{"formula": "KN2O2Zr3", "sg": "R-3m", "xc": "DFT (r2SCAN)", "ΔE_f [eV per atom]": -2.32}
{"formula": "B18N3Sc14Sn4", "sg": "P-3m1", "xc": "DFT (PBEsol)", "ΔE_f [eV per atom]": -0.99}
{"formula": "F2O5Zn6", "sg": "I-4m2", "xc": "DFT (r2SCAN)", "ΔE_f [eV per atom]": -1.81}
{"formula": "CdGa3Hg3In3P14Sn4", "sg": "C2", "xc": "r²SCAN+rVV10", "ΔE_f [eV per atom]": -0.20}
{"formula": "NaSnTe", "sg": "P-3m1", "xc": "r²SCAN+rVV10", "ΔE_f [eV per atom]": -0.52}
{"formula": "BaSc2Te4", "sg": "Cmcm", "xc": "DFT (r2SCAN)", "ΔE_f [eV per atom]": -1.61}
{"formula": "Ni8CrGe8Te7O48", "sg": "P312", "xc": "r²SCAN+U", "ΔE_f [eV per atom]": -1.43}
{"formula": "SiAsS", "sg": "P2221", "xc": "HSE06+D3", "ΔE_f [eV per atom]": -0.41}